Computed values

According to rev-vdW-DF2, the band of the symmetric Mo-N stretch of NH bonded to two Mo and N (mixed with the skeletal bend at NH bonded to two Mo and N; one mode per cell) at the reacting site after the step N2H4 → NHNH2* + H* (N2H4 dissociates at a bond to H) on bare (110)-oriented Mo (computational cell 1.1 nm² in area) (remark: the product may have lower forms) has a mean length of the stretching bonds of 2.156 Å.
According to HSE06 ΔSCF on r²SCAN geometries, a Ga atom (with a share of the trapped electrons; neighbours O at 1.88, 1.90 and 1.91 Å; nearest metal Ga at 2.55 Å; 1.47 Å from the defect) at an O vacancy (charge 0; the missing O was bonded to 2 Ga and 1 Zn; nearest metals Ga at 1.5 Å, Ga at 1.5 Å, Zn at 2.1 Å, Zn at 3.0 Å and Zn at 3.4 Å) in amorphous Ga-Zn oxide (Ga:Zn = 1:5) (remark: not checked against measurements; a learned potential made the glass) has a core-level Ga 2p binding-energy shift (relative to its element's mean in the defect-free film) of 0.00 eV.
According to RPBE//rev-vdW-DF2, the C54-TiSi$_2$(111) surface step SiH$_3$Cl(a) → SiH$_3$(a) + Cl(a) (Si-terminated, 3.7 N(CH$_3$)$_2$/nm² preadsorbed) (slab area 1.36 × 10⁻¹⁴ cm² per cell) (remark: an adsorbed state may be short-lived; it may split as it lands; the layer rearranges into a higher form than its reference, and a lower one may exist; the reactant is unbound in this method, so this means little) has an activation barrier from the adsorbed reactant of 1.30 eV.
At the r²SCAN on HSE06 geometries level, N$_{\mathrm{i}}$–Mn$_{\mathrm{Ga}}$ in gallium nitride (charge +1, spin 2, about Cs symmetry, nucleus: Mn with 5 N at 1.83 to 2.03 Å, part of the defect and with the most spin) (remark: transition-metal guests' couplings missed their lab check; a state with opposed spins is lower; not HSE06's ground state; the orbital term is left out, and may be large) shows an isotropic ⁵⁵Mn hyperfine coupling a of -55.8 MHz and an axial ⁵⁵Mn hyperfine coupling b (A∥ = a + 2b) of -18.3 MHz.
At the DD-PBE0 on HSE06 geometries level, the Pd$_{\mathrm{Si}}$ defect in 4H-silicon carbide (4H polytype, charge -2, spin 1, on the hexagonal site of Si, about C3v symmetry, nucleus: C with 4 Si at 1.87 to 1.90 Å, 4.77 Å from the atom with the most spin, mean of 6 alike) (remark: the ground state is unsure) shows an isotropic ¹³C hyperfine coupling a of 8.65 MHz, an axial ¹³C hyperfine coupling b (A∥ = a + 2b) of 1.51 MHz and a net spin on the atom (in its Voronoi cell) of 0.027 electrons.
At the HSE06 on r²SCAN geometries level, an O atom (bonded to 2 In and 1 Ga; 2.75 Å from the defect) at an O vacancy holding one H (charge +1; as H on metal; the missing O was bonded to 2 In and 1 Ga; nearest metals In at 1.9 Å, Ga at 2.0 Å, In at 2.5 Å, In at 3.4 Å and In at 3.4 Å) in amorphous In-Ga-O with In:Ga = 2:1 (remark: such values missed their lab check; a learned potential made the glass) shows a quadrupole coupling C_Q of ¹⁷O of 4.44 MHz.
According to transition-state theory with Eckart tunneling on r²SCAN-D4//ωB97X-D3(BJ), the bimolecular gas-phase insertion step SiHCl + SiCl(CH$_3$)$_3$ → CH$_3$SiHClSiCl(CH$_3$)CH$_3$ (remark: the same calculation in ωB97M-V missed its lab check on rates; may be far slower at low pressure) has a log10 of the rate constant in cm³ molecule⁻¹ s⁻¹ (100 °C, high-pressure limit) of -20.8, a log10 of the rate constant in cm³ molecule⁻¹ s⁻¹ (200 °C, high-pressure limit) of -19.6, a log10 of the rate constant in cm³ molecule⁻¹ s⁻¹ (300 °C, high-pressure limit) of -18.8 and a log10 of the rate constant in cm³ molecule⁻¹ s⁻¹ (400 °C, high-pressure limit) of -18.2.
At the ωB97X-D3(BJ) level, the pre-reaction complex for the gas-phase abstraction reaction Ta(CH$_3$O)$_5$ + Cl → Ta(CH$_3$O)$_4$(HCHO) + HCl (S = 1/2) shows a C-H distance (bond that the reaction breaks) of 1.10 Å, a C-H Mayer bond order (bond that the reaction breaks) of 0.96, a Cl-H distance (bond that the reaction forms) of 2.75 Å and a Cl-H Mayer bond order (bond that the reaction forms) of 0.00.